First-principles data

## Ni3In4 [C2/m, monoclinic]
r²SCAN results
absorption of a small sphere in water (400 to 700 nm): 16 μm²/μm³
absorption of a small sphere in water (700 to 1350 nm): 5.7 μm²/μm³

## Cr2IrC [R3m, rhombohedral]
r²SCAN results
net moment: 0.00 μB/atom

## LaIr2Sb2 [P4/nmm, tetragonal]
r²SCAN results
calculated band gap with spin-orbit coupling: 0.00 eV

## Ca2Pd3AuSn4 [P-4m2, tetragonal]
r²SCAN results
mean Bader charge (Ca): 1.46 e
mean Bader charge (Pd): -0.93 e
mean Bader charge (Au): -0.96 e
mean Bader charge (Sn): 0.21 e

## TiAu4Al [C2/m, monoclinic]
r²SCAN results
energy of formation: -0.41 eV/atom

## Cu4Se3 [Fd-3m, cubic]
r²SCAN results
calculated band gap: 0.00 eV

## CaIn2F8 [C2/m]
r²SCAN results
remark: elastically unstable
elastic constant (C11): 213 GPa
elastic constant (C12): 69.2 GPa
elastic constant (C13): 58.7 GPa
elastic constant (C22): 218 GPa
elastic constant (C23): 72.8 GPa
elastic constant (C33): 162 GPa

## KIn2AlCl6 [P-3m1]
r2SCAN+rVV10 results
hole mass (in the ab plane): 1.1 m_e